Simulation summary

SCAN run on H2HgGeO4 [Pmc21, orthorhombic] finished: hole effective mass mh* harmonically averaged over directions = 1.773 m_0
PBE+D4 run on AlInGa4P4As2 [Cm], +1% biaxial strain in the (100) plane finished: hole effective mass mh* harmonically averaged over directions = 0.185 m_0
GGA-PBE run on Fe2TaNbO8 [Imm2] (remark: not the ground state) finished: hole effective mass mh* harmonically averaged over directions = 2.510 m_0, largest on-site spin moment = 4.259 μB
WC run on Ruddlesden-Popper Sr2TiO4 [I4/mmm], at 4 GPa finished: hole effective mass mh* harmonically averaged over directions = 1.374 m_0
r²SCAN run on Al3ScN4 [Cm, monoclinic] finished: hole effective mass mh* harmonically averaged over directions = 2.739 m_0
LDA run on AlInP2 [R3m, rhombohedral], +1.2% strain applied along the [11-20] axis finished: hole effective mass mh* harmonically averaged over directions = 0.251 m_0, energy relative to the unstrained structure = 1.045 meV atom⁻¹, uniaxial stress (+ tensile, − compressive) = 1.246 GPa
GGA-PBEsol run on TiZrO4 [Cmmm, orthorhombic] finished: hole effective mass mh* harmonically averaged over directions = 1.952 m_0
PBE+D3 run on Zn2SSe [R3m] finished: hole effective mass mh* harmonically averaged over directions = 0.294 m_0